We ran r²SCAN+D3(BJ) on K₂AlInO₄ (space group P2/m) and found that its ε(0) is 11. We ran AK13 on Al₅C₃N (space group P6₃mc) and found that its average high-frequency dielectric constant is 6.338 and its long-wavelength refractive index n∞ averaged over polarisation directions is 2.518. When In₂AlBAs₄ (space group Amm2) is calculated with DFT (PBEsol) (remark: without LO-TO splitting), the highest optical phonon frequency at Γ is 528 1/cm. When Sc₃B₄ (space group Immm) is calculated with PET-OMAD-S (machine-learned potential), the formation energy is -0.7 eV per atom. We ran DFT (PBEsol) on BaZrSiO5 (space group C2/c) and found that its volume is 14 Å³ per atom. When TaMoS3Te (space group P3m1) (+2% biaxial strain in the (0001) plane, other dimensions held) is calculated with OFR2, the magnetization M is 0.1 μB per atom. When SnSi₃ (space group P3m1) (+1.5% biaxial strain in the (0001) plane, other dimensions held) is calculated with DFT (PBEsol), the E(ε) − E(0) is 5.470 meV/atom and the mean biaxial stress (tension positive) is 2.504 GPa. We ran SevenNet-0 (machine-learned potential) on WTiV₂C₄ (space group Pmm2) and found that its volume is 10 Å³ per atom.